| Crystal | Symmetry | System | Functional | Result |
|---|---|---|---|---|
| SnSi2Ge3 | I-4m2 | +3.6% shear strain between [100] and [001] | DFT-PBE | energy difference ΔE with respect to the unstrained lattice 5.234 meV/atom; τ 1.881 GPa |
| Ta3VO10 | Pm | -1% uniaxial deformation along [100] | PET-OMat-S (machine-learned potential) | energy difference ΔE with respect to the unstrained lattice 1.210 meV/atom; applied uniaxial stress (σ > 0 for tension) -3.585 GPa |
| KCdSb | P4/nmm | -0.75% uniaxial deformation along [110] | AM05 | energy difference ΔE with respect to the unstrained lattice 0.233 meV/atom; applied uniaxial stress (σ > 0 for tension) -0.261 GPa |
| TiTaNb2N4 | P3m1 | -1.5% biaxial strain in the (0001) plane | PET-MAD-S 1.6 (machine-learned potential) | energy difference ΔE with respect to the unstrained lattice 10.10 meV/atom; average in-plane stress (tensile positive) -10.78 GPa |
| Sb2Se3 | Pnma | ε_biax = -0.75% in the (100) plane | PBE+D3(BJ) | energy difference ΔE with respect to the unstrained lattice 0.823 meV/atom; average in-plane stress (tensile positive) -0.639 GPa |
| IrMoO5 | Amm2 | +1.6% biaxial strain in the (001) plane, other dimensions held | DFT-PBEsol | energy difference ΔE with respect to the unstrained lattice 11.21 meV/atom; average in-plane stress (tensile positive) 8.746 GPa |
| RbAlSiO4 | P63 | +3% uniaxial deformation along [11-20] | PET-OMAD-S+D3(BJ) (machine-learned potential) | energy difference ΔE with respect to the unstrained lattice 3.453 meV/atom; applied uniaxial stress (σ > 0 for tension) 2.607 GPa |
| Fe7Ni | P4/mmm | +1.5% shear, axes [110] and [001] | PET-OMat-S (machine-learned potential) | energy difference ΔE with respect to the unstrained lattice 0.833 meV/atom; τ 1.510 GPa |
| ordered Hf0.25Zr0.5Ti0.25Si | Pm | (100)-plane biaxial strain: +2.4%, cell clamped out of plane | MACE-MPA-0 (machine-learned potential) | energy difference ΔE with respect to the unstrained lattice 21.38 meV/atom; average in-plane stress (tensile positive) 7.822 GPa |
| SnSi11 | Cm | +3% biaxial strain in the (001) plane | SevenNet-l3i5 (machine-learned potential) | energy difference ΔE with respect to the unstrained lattice 15.63 meV/atom; average in-plane stress (tensile positive) 3.801 GPa |
| CdZnO2 | P3m1 | +0.75% biaxial strain in the (10-10) plane | SevenNet-l3i5 (machine-learned potential) | energy difference ΔE with respect to the unstrained lattice 0.713 meV/atom; average in-plane stress (tensile positive) 1.044 GPa |
| ordered In0.5Ga0.5P0.5As0.5 | R3m | ε_biax = -1.5% in the (0001) plane | DFT-PBE | energy difference ΔE with respect to the unstrained lattice 4.970 meV/atom; average in-plane stress (tensile positive) -2.115 GPa |
| ordered MoS1.5Se0.5 | P21/m | ε_biax = +2.4% in the (001) plane | DFT (LDA) | energy difference ΔE with respect to the unstrained lattice 17.29 meV/atom; average in-plane stress (tensile positive) 6.305 GPa |
| ordered K0.5Na0.5Pt2Se1.5S1.5 | Cm | ε_biax = +1.6% in the (001) plane | DFT-PBE | energy difference ΔE with respect to the unstrained lattice 3.356 meV/atom; average in-plane stress (tensile positive) 1.482 GPa |
| PbZrO3 | Amm2 | -3% biaxial strain in the (100) plane | PET-MAD-S 1.6 (machine-learned potential) | energy difference ΔE with respect to the unstrained lattice 24.41 meV/atom; average in-plane stress (tensile positive) -9.713 GPa |
| In4O4SeS | P-6m2 | ε_biax = +0.5% in the (0001) plane | DFT (LDA) | energy difference ΔE with respect to the unstrained lattice 0.412 meV/atom; average in-plane stress (tensile positive) 1.042 GPa |
| Mg2Zn3O5 | Imm2 | -1% biaxial strain in the (010) plane | rigid-ion Morse (force field) | energy difference ΔE with respect to the unstrained lattice 1.495 meV/atom; average in-plane stress (tensile positive) -2.002 GPa |
| Co7Ni | Pmm2 | +0.75% biaxial strain in the (001) plane | PET-OMat-S (machine-learned potential) | energy difference ΔE with respect to the unstrained lattice 1.250 meV/atom; average in-plane stress (tensile positive) 2.466 GPa |
| ordered Hf0.5Zr0.5S0.5Se1.5 | P3m1 | ε_biax = +1.5% in the (0001) plane | PBE+D3(BJ) | energy difference ΔE with respect to the unstrained lattice 4.504 meV/atom; average in-plane stress (tensile positive) 2.036 GPa |
| ZrSe2 | P-3m1 | +2% uniaxial strain along [1-100], other dimensions held | DFT (LDA) | energy difference ΔE with respect to the unstrained lattice 3.510 meV/atom; applied uniaxial stress (σ > 0 for tension) 2.326 GPa |
| CoB | Pnma | ε_biax = -1.6% in the (001) plane | PET-MAD-S 1.6 (machine-learned potential) | energy difference ΔE with respect to the unstrained lattice 6.157 meV/atom; average in-plane stress (tensile positive) -8.284 GPa |
| ordered AlP0.25As0.75 | Amm2 | (001)-plane biaxial strain: +2.25%, cell clamped out of plane | GFN1-xTB (tight binding) | energy difference ΔE with respect to the unstrained lattice 9.488 meV/atom; average in-plane stress (tensile positive) 2.979 GPa |
| ordered Sn0.5Ge0.5Te | R-3m | -1% uniaxial deformation along [11-20] | PET-OMat-S (machine-learned potential) | energy difference ΔE with respect to the unstrained lattice 0.271 meV/atom; applied uniaxial stress (σ > 0 for tension) -0.302 GPa |
| ordered Hf0.5Zr0.25Ti0.25O2 | P-4m2 | (001)-plane biaxial strain: +2.4%, cell clamped out of plane | DFT (LDA) | energy difference ΔE with respect to the unstrained lattice 20.86 meV/atom; average in-plane stress (tensile positive) 10.50 GPa |